First-principles data

LiSrBi2Br [#129] | DFT (PBEsol) | magnetic moment: 0.0 Bohr magnetons per atom
LaV2B6 [Immm] | DFT (PBE) | magnetic moment: 0.0 Bohr magnetons per atom
orthorhombic HCN [#44] | DFT (r2SCAN) | magnetic moment: 0.0 Bohr magnetons per atom
CuFeS2 [P-4m2] | r2SCAN+rVV10 | magnetic moment: 0.0 Bohr magnetons per atom
KSr2SbTe4 [#12] | r2SCAN+rVV10 | magnetic moment: 0.0 Bohr magnetons per atom
ScRh3B2 [P-62m] | DFT (PBEsol) | magnetic moment: 0.0 Bohr magnetons per atom
Na2SO3 [P-3] | DFT (r2SCAN) | magnetic moment: 0.0 Bohr magnetons per atom
NiAs-type PtBi | vdW-DF-cx | magnetic moment: 0.0 Bohr magnetons per atom